orthorhombic Y4PdPt (Pmc2_1)
functional: r²SCAN
heat of formation: -0.81 eV/atom

CoGaAl2 (P-3m1)
functional: r²SCAN
heat of formation: -0.17 eV/atom

hexagonal Hf2SeBr2 (P6_3/mmc)
functional: r2SCAN+D4
heat of formation: -1.34 eV/atom

Sr4TaV3O12 (Im-3m)
functional: r²SCAN
heat of formation: -3.12 eV/atom